Calculated properties

| compound | symmetry | system | theory | remark | E$_{form}$ [eV] |
|---|---|---|---|---|---|
| trigonal Y$_6$GaSb$_2$ | P31m | neutral V$_{\mathrm{Sb}}$ center, pure-element reservoirs, 27-atom supercell | TM | doubtful: it includes the strain energy of another functional's geometry | 4.05 |
| trigonal Mn$_2$Ga$_2$Ge | P$\bar{3}$m1 | neutral Ge$_{\mathrm{Mn}}$ center, pure-element reservoirs, 30-atom supercell | PBEsol | - | 0.63 |
| tetragonal La$_2$Au$_3$ZnGa$_4$ | P$\bar{4}$m2 | neutral H$_{\mathrm{i}}$ center, pure-element reservoirs, 30-atom supercell | HSE06 | doubtful: it includes the strain energy of another functional's geometry | 0.00 |
| tetragonal SrRh$_2$Zn$_2$ | I4/mmm | neutral V$_{\mathrm{Rh}}$ center (4-fold site), pure-element reservoirs, 30-atom supercell | r²SCAN | - | 0.54 |
| triclinic Ag$_2$AlAsS$_4$ | P1 | neutral V$_{\mathrm{S}}$ center (site 2 of 4), pure-element reservoirs, 32-atom supercell | HSE06 | doubtful: it includes the strain energy of another functional's geometry | 1.63 |
| triclinic TiMo$_3$S$_6$Te$_2$ | P1 | neutral V$_{\mathrm{Mo}}$ center (site 3 of 3), pure-element reservoirs, 24-atom supercell | r2SCAN+D3(BJ) | doubtful: the cell, or its vacuum, may be too small for this result | 6.31 |
| trigonal LuCuAl | P31m | neutral Al$_{\mathrm{Lu}}$ center, pure-element reservoirs, 27-atom supercell | r²SCAN | - | 1.32 |
| orthorhombic In$_4$GaAl$_3$Sb$_8$ | Fmm2 | neutral In$_{\mathrm{Al}}$ center (site 1 of 2), pure-element reservoirs, 32-atom supercell | PBEsol | doubtful: it relaxed to a cell whose proportions differ from the given one's by over 8% | 0.08 |
| Sr2Al7Si | P-4m2 | neutral Al vacancy (site 4 of 5), 40-atom cell, from the pure elements | HSE06 | doubtful: it includes the strain energy of another functional's geometry | 0.53 |
| Ba4SrGaAl5 | P-6m2 | neutral Ga vacancy, 44-atom cell, from the pure elements | HSE06 | doubtful: it includes the strain energy of another functional's geometry | 0.60 |
| tetragonal Zr$_2$RuGe$_2$ | P4/mbm | neutral H$_{\mathrm{i}}$ center, pure-element reservoirs, 30-atom supercell | HSE06 | doubtful: it includes the strain energy of another functional's geometry | -0.84 |
| tetragonal Ta$_4$WCr | P4/mmm | neutral V$_{\mathrm{Cr}}$ center, pure-element reservoirs, 24-atom supercell | PBEsol | - | 2.39 |